DFT results

According to ωB97X-D3(BJ), the transition state of the gas-phase ligand exchange Ir(acac)3 + BH3 → IrH(acac)2 + BH2OC(CH3)(CHC(CH3)(O)) (singlet path, step 1 of 2; acac: acetylacetonate) has an absolute value of the imaginary frequency of 320 cm⁻¹ and a net Hirshfeld charge on the first reactant moiety of 0.36 e.
At the ωB97X-D3(BJ) level, the transition state of the gas-phase protolysis Ti(CH3)2Cp2 + N2H4 → Ti(NH2NH)(CH3)Cp2 + CH4 (on the singlet potential energy surface) shows an absolute value of the imaginary frequency of 1548 cm⁻¹, a titanium–hydrogen interatomic distance for the additional bond joining the reactants of 2.15 Å, a Mayer bond order (MBO) of the additional Ti–H bond linking the reactants of 0.16 and a net Hirshfeld charge on the first reactant moiety of 0.01 e.
At the ωB97X-D3(BJ) level, the transition state of the gas-phase ligand exchange Rh(acac)(cod) + AlCl3 → Rh(cod)Cl + Al(acac)Cl2 (singlet path, step 2 of 2; acac: acetylacetonate, cod: 1,5-cyclooctadiene) shows an absolute value of the imaginary frequency of 54 cm⁻¹, a rhodium–chlorine interatomic distance for the additional bond joining the reactants of 2.96 Å, a Mayer bond order (MBO) of the additional Rh–Cl bond linking the reactants of 0.19 and a net Hirshfeld charge on the first reactant moiety of 0.32 e.
According to ωB97X-D3(BJ), the transition state of the gas-phase protolysis GaF2I + HI → GaFI2 + HF (singlet path) has an absolute value of the imaginary frequency of 588 cm⁻¹ and a net Hirshfeld charge on the first reactant moiety of -0.18 e.
According to ωB97X-D3(BJ), the transition state of the gas-phase oxidative addition Rh(hfac)(CO) + CH3OH → RhH(CH3O)(hfac)(CO) (singlet path; hfac: hexafluoroacetylacetonate) has an absolute value of the imaginary frequency of 1021 cm⁻¹ and a net Hirshfeld charge on the first reactant moiety of 0.15 e.
At the ωB97X-D3(BJ) level, the gas-phase Ir(CH₂CHCH₂)(CO)₃ + N₂H₄ → Ir(CH₂CHCH₂)(NH₂)₂(CO)₃ oxidative addition transition state (on the singlet potential energy surface) shows an absolute value of the imaginary frequency of 679 cm⁻¹, a net Hirshfeld charge on the first reactant moiety of -0.09 e and an unsigned net spin population on reactant 1's atoms of 0.23.
According to ωB97X-D3(BJ), the transition state of the gas-phase oxidative addition Mo(CH2CHCHCH2)2 + NH3 → MoH(CH2CHCHCH2)2(NH2) (triplet path) has an absolute value of the imaginary frequency of 853 cm⁻¹, a net Hirshfeld charge on the first reactant moiety of 0.02 e and a spin density summed over the first reactant's atoms of 1.39.
According to ωB97X-D3(BJ), the transition state of the gas-phase ligand metathesis of GeH₄ with AlI₃ yielding GeH₃I and AlHI₂ (on the singlet potential energy surface) has an absolute value of the imaginary frequency of 246 cm⁻¹, a germanium–aluminum interatomic distance for the additional bond joining the reactants of 3.05 Å, a Mayer bond order (MBO) of the additional Ge–Al bond linking the reactants of 0.19 and a net Hirshfeld charge on the first reactant moiety of 0.10 e.
According to ωB97X-D3(BJ), the transition state of the gas-phase ligand metathesis of Nb(CH₃)₃Cl₂ with Zn(C₂H₅)₂ yielding Nb(C₂H₅)(CH₃)₂Cl₂ and Zn(C₂H₅)(CH₃) (on the singlet potential energy surface) has an absolute value of the imaginary frequency of 53 cm⁻¹, a niobium–zinc interatomic distance for the additional bond joining the reactants of 2.79 Å, a Mayer bond order (MBO) of the additional Nb–Zn bond linking the reactants of 0.16, a niobium–hydrogen interatomic distance for the additional bond joining the reactants of 2.34 Å, a Mayer bond order (MBO) of the additional Nb–H bond linking the reactants of 0.12 and a chlorine–zinc interatomic distance for the additional bond joining the reactants of 2.30 Å.
At the ωB97X-D3(BJ) level, the saddle point for the gas-phase Ta(CH₃)₃Cl₂ + PH₃ → Ta(CH₃)₂(PH₂)Cl₂ + CH₄ protonolysis reaction (on the singlet potential energy surface) shows an absolute value of the imaginary frequency of 912 cm⁻¹, a tantalum–hydrogen interatomic distance for the additional bond joining the reactants of 1.95 Å, a Mayer bond order (MBO) of the additional Ta–H bond linking the reactants of 0.22 and a net Hirshfeld charge on the first reactant moiety of -0.09 e.
According to ωB97X-D3(BJ), the transition state of the gas-phase oxidative addition Mo(CH2CHCH2)Cp(CO) + CH4 → MoH(CH2CHCH2)(CH3)Cp(CO) (on the singlet potential energy surface) has an absolute value of the imaginary frequency of 928 cm⁻¹, a carbon–hydrogen interatomic distance for the additional bond joining the reactants of 1.79 Å, a Mayer bond order (MBO) of the additional C–H bond linking the reactants of 0.14 and a net Hirshfeld charge on the first reactant moiety of 0.08 e.
At the B3LYP-D4/C-PCM level, the transition state in the aqueous cleavage of the Hf-O bond of Hf(OH)3-OY(OH)2(H2O) (a cluster model of doped or mixed HfO2) by OH⁻ (3 further explicit waters, etchant at 1 mol/L, hydrolysis; at this point: Hf-O breaks) shows an absolute value of the imaginary frequency of 74 cm⁻¹.